Calculated properties

At the r²SCAN ΔSCF level, an O atom (bonded to 1 Al at 1.79 Å and 1 Ta at 1.87 Å with an angle of 144°; bonded to the added Al; 2.0 Å into the amorphous Ta2O5 from the electrode's outer plane) at Al on Ti's site (0.3 Å outside the electrode's outer plane) in a stack of amorphous Ta₂O₅ sandwiched between TiN(001) electrodes with 5.2 additional O atoms/nm² (remark: atoms' shifts narrowly missed their lab check; one small model of the interface; the oxide's binding energies are probably too high) shows an O 1s BE (vs. EF, calibrated to one measured line) of 529.82 eV.
According to r²SCAN ΔSCF on r²SCAN+rVV10 geometries, a Cl atom (bonded to 3 Ta of the surface; one of 3 alike) of reacted WCl5 (split into ClW (on Ta) and 4 × Cl (on Ta)) on bare (110)-oriented tantalum surface (adsorbed at a surface density of 0.81 × 10¹⁴ per cm²) (remark: its lab check passed, but had no case like this; other products may be lower) has a Cl 2p3/2 binding energy (referenced to the Fermi level, calibrated to one measured line) of 199.58 eV.
According to r²SCAN on HSE06 geometries, a Mg–Mg defect pair (Mg_Al–Mg_Al) in theta-aluminium oxide (charge +1, spin 3/2, on the Al site with 4 O at a mean 1.77 Å and the Al site with 6 O at a mean 1.93 Å, about C1 symmetry, nucleus: O with 2 Al at 1.82 to 1.92 Å and 1 Mg at 1.93 Å, 3.1 Å from the atom with the most spin) has a nuclear quadrupole coupling constant of ¹⁷O of -8.25 MHz and an integrated spin magnetization in the atom's Voronoi volume of 0.559 electrons.
At the ωB97X-D3(BJ) level, gaseous Nb(SiMe3)Cl4⁺ (doublet, rearranged, cation of: tetrachloro(trimethylsilyl)niobium) shows a Hirshfeld charge q(Nb) of 0.73 e, a Hirshfeld q_min(Cl) of -0.10 e, a Hirshfeld charge of the most positive chlorine atom of 0.02 e, an integrated spin density on the Nb atom (Hirshfeld partitioning) of 0.78, a lowest Hirshfeld spin population (Nα − Nβ) on one Cl atom of 0.02 and a maximum Hirshfeld spin population on a single Cl atom of 0.09.
At the r²SCAN level, an O atom (bonded to 1 In and 2 Ga at 1.82 to 2.17 Å) in a-In–Ga–Zn–O with cation ratio In:Ga:Zn = 2:3:1 (undefected host, quenched structure no. 8) (remark: such values missed their lab check; a learned potential made the glass) shows a C_Q (e²qQ/h) of ¹⁷O of 4.73 MHz and an EFG asymmetry parameter η of 0.57.
According to r²SCAN with HSE06 band edges, substitutional Ni on the Al site in ordered Ga₀.₂₅Al₀.₇₅P (P-43m) (atomically ordered alloy) (remark: less sure for a partly filled d or f shell; this method missed its lab check) has a (0/-1) defect level above the top of the valence band of 1.00 eV and a (0/-1) defect level below the bottom of the conduction band of 1.31 eV.
At the RPBE on r²SCAN geometries level, P_Ta in a-Ir₄₅Ta₅₅ (unweighted average over sites) (remark: not checked against measurements; a learned potential made the glass; only 2 sites gave a value) shows a substitutional defect formation energy (bulk P and bulk Ta reservoirs) of -0.37 eV.
At the rev-vdW-DF2 level, the reaction Ti(CH3)2Cp2* → Ti(CH3)Cp2* + CH3* on Si-terminated C54-TiSi2(111) precovered with 13.2 H per nm² (surface cell area 1.82 nm²) (remark: this method missed its lab check on clean surfaces' barriers; the layer has a lower arrangement that the search missed; the surface itself rearranges; counts from the reactant's rearranged layer; the top may be too high, as its layer is in a higher form than the reactant's; the search may have missed a lower arrangement of the layer; may include a further rebuilding of the surface; only an estimate, as no saddle converged) shows a ΔΔE_TS (covered − clean, each vs. gas phase) of 0.74 eV.
According to r²SCAN+rVV10, a single Au adatom at a close-packed step on the Ag(100) surface has an energy at the lower step edge relative to the terrace of -0.293 eV.
According to HISS, a near-interface oxygen vacancy in the HfO₂/In-terminated InP(001) stack (0.3 Å into the amorphous HfO2 from interface 1, the upper cation-terminated (001) face of InP against HfO2, at a site bonded to 1 Hf + 2 In, Fermi level at the VBM of InP, against O2 molecules) (remark: one site in one model; includes a wider rearrangement of the stack; not checked against measurements) has a defect formation energy in charge state +1 of 1.07 eV and a defect formation energy in charge state 0 of 2.01 eV.
At the r²SCAN+rVV10 level, the ligand transfer F* + Si(CH3)3(NMe2) → NMe2* + SiF(CH3)3, which hands NMe2 to a top Mg atom (originally bonded to 5 F) on MgF2(110) (1.58 nm² cell) shows a Bader charge of the reacting F atom in the activated complex of -0.92 e, a Bader charge of the reacting Si atom in the activated complex of 2.98 e and a Bader charge of the reacting N atom in the activated complex of -1.24 e.
At the GGA-PBEsol level, the band of the bend of OH bonded to two Hf (the 3rd highest in wavenumber of 4 such; 2 modes per cell) at the reacting site before the step O-H* + (O)2HfCl2* → (O)3HfCl* + HCl (earlier: HfCl4 binds at O-H and loses Cl as HCl, then the grafted group loses Cl as HCl to another O-H; one surface proton had also moved) on hydroxylated m-HfO₂(001) surface at a bridging OH coverage of 7.6 nm⁻² (cell area 1.1 nm²) (remark: such values missed their lab check in r2SCAN+rVV10) shows a mean harmonic wavenumber weighted by IR intensity of 722 cm-1.